Simulation summary

Compound	Space group	Functional	Lattice constant a [Å]	Lattice constant c [Å]	Density [g/cm³]	Mean distance to the nearest neighbour [Å]	Shortest distance between two atoms other than H [Å]
Si2GeSn	R3m	GGA-PBEsol	4.085	20.06	4.253	2.457	2.406